DFT results

* dimerized Si0.5Ge0.5(100) (2×1) with one Cl at each end of every dimer, after O adsorption at an areal density of 6.5 atoms per nm², removal of one surface atom as SiCl2(g), 1.23 nm² cell: rev-vdW-DF2//r2SCAN+rVV10 (remark: not checked against measurements; a rebuilt layer, which a real surface needn't reach; an upper bound; one random arrangement of the alloy) minimum removal energy over the sites sampled, any ligands coming from the surface 3.03 eV
* initially clean Au(111) after adsorption of 13.7 F atoms per nm², removal of one surface atom as AuF(g), 0.87 nm² cell: RPBE//r2SCAN+rVV10 (remark: not checked against measurements; a rebuilt layer, which a real surface needn't reach; an upper bound) minimum removal energy over the sites sampled, any ligands coming from the surface 1.67 eV
* tetragonal SrTiO3(001) with SrO termination, initially bare, after uptake of 2.5 HF/nm², removal of one surface atom as H2O(g), 1.21 nm² cell: rev-vdW-DF2//r2SCAN+rVV10 (remark: not checked against measurements; an upper bound) minimum removal energy over the sites sampled, any ligands coming from the surface 1.71 eV
* initially bare Nb(110), after adsorbing 6.5 Br per nm², removal of one surface atom as Nb(g), 0.92 nm² cell: r2SCAN+rVV10 (remark: not checked against measurements; an upper bound) minimum removal energy over the sites sampled, any ligands coming from the surface 8.13 eV
* Ge(110), with one H on each top Ge atom, after adsorbing 2.9 HCl per nm², removal of one surface atom as GeCl2(g), 1.36 nm² cell: r2SCAN+rVV10 (remark: not checked against measurements; a rebuilt layer, which a real surface needn't reach; an upper bound) minimum removal energy over the sites sampled, any ligands coming from the surface 1.15 eV
* initially clean Rh(111) after adsorption of 5.4 N atoms per nm², removal of one surface atom as Rh(g), 0.75 nm² cell: RPBE//r2SCAN+rVV10 (remark: not checked against measurements; an upper bound; r2SCAN+rVV10's magnetism here may be an artefact) minimum removal energy over the sites sampled, any ligands coming from the surface 5.70 eV
* initially bare InP(110), after adsorbing 10.9 Cl per nm², removal of one surface atom as PCl3(g), 1.47 nm² cell: HSE06//r2SCAN+rVV10 (remark: not checked against measurements; a rebuilt layer, which a real surface needn't reach; an upper bound) minimum removal energy over the sites sampled, any ligands coming from the surface 2.03 eV
* amorphous Si2N2O with 1.7 NH2, 3.4 OH and 3.4 NH per nm², after adsorbing 3.4 HCl per nm², removal of one surface atom as NH3(g), 1.18 nm² cell: HSE06//r2SCAN+rVV10 (remark: not checked against measurements; a rebuilt layer, which a real surface needn't reach; an upper bound; one patch of a glass that a learned potential made; the starting surface has a lower form) minimum removal energy over the sites sampled, any ligands coming from the surface 1.11 eV